Computed values

## Nb-doped 2H-MoSe2 monolayer (free-standing) with Nb replacing Mo and a neighbouring adsorbed H atom
hybrid DFT (HSE06) results
remark: the same atoms are lower as another defect; such sites, shapes and spins missed their lab check
distance from the Nb atom to its nearest neighbour, Se (charge -1): 2.56 Å
Bader charge of the Nb atom (charge -1): 1.48 e
distance from the H atom to its nearest neighbour, Se (charge -1): 1.52 Å
height of the H atom above the sheet's outer atomic plane (charge -1): 1.19 Å
Bader charge of the H atom (charge -1): -0.09 e

## Nb-on-W substitutional defect in suspended monolayer 2H-WSe2 subjected to 2% equibiaxial tension
hybrid DFT (HSE06) results
remark: such sites, shapes and spins missed their lab check
distance from the Nb atom to its nearest neighbour, Se (charge -1): 2.58 Å
Bader charge of the Nb atom (charge -1): 1.51 e